First-principles data

Cs2SnI3Br (space group No. 107) by PBEsol (remark: doubtful: two programs disagree under PBEsol) => ε∞ (isotropic average) 5.894, directionally averaged long-wavelength refractive index 2.428
Ga7P5As2 (space group No. 160) by PBEsol (remark: doubtful) => ε∞ (isotropic average) 11.41, directionally averaged lattice thermal conductivity κL at 300 K 34.25 W m⁻¹ K⁻¹, phonon thermal conductivity κph in the plane normal to c at 300 K 38.73 W m⁻¹ K⁻¹, κL,c(300 K) 25.29 W m⁻¹ K⁻¹, average lattice thermal conductivity of the isotopically pure crystal at 300 K 35.62 W m⁻¹ K⁻¹, directionally averaged long-wavelength refractive index 3.378